Computed values

Calculations on holes in CsCl-type ZrRu with r2SCAN with spin–orbit coupling (remark: The undoped crystal's own electrons and holes change the coefficient by 10 μV/K or more up to 10²¹ per cm³ at 300 K, up to 10²¹ at 600 K and up to 10²¹ at 900 K, and the second set's often at heavier doping and lower temperature too. Those values hang on the overlap, and on giving electrons and holes the same relaxation time. HSE06 gives these bands no gap) yield a peak τ-scaled power factor σS²/τ at room temperature of 0.98 ×10¹⁰ W/(m K² s), a peak τ-scaled power factor σS²/τ at 600 K of 3.4 ×10¹⁰ W/(m K² s) and a peak τ-scaled power factor σS²/τ at 900 K of 5.9 ×10¹⁰ W/(m K² s). Calculations on KMoO3(IO3) (space group P21/c) with r2SCAN yield a static dielectric constant ε0 of 12. Calculations on holes in Ta2Mo2O11 (space group R-3m) with r2SCAN with spin–orbit coupling yield a peak τ-scaled power factor σS²/τ at room temperature of 29 ×10¹⁰ W/(m K² s), a peak τ-scaled power factor σS²/τ at 600 K of 35 ×10¹⁰ W/(m K² s) and a peak τ-scaled power factor σS²/τ at 900 K of 35 ×10¹⁰ W/(m K² s). Calculations on Ba6SrZr(BO3)6 (space group R-3) with r2SCAN yield a highest polar longitudinal optical phonon frequency of 1346 1/cm.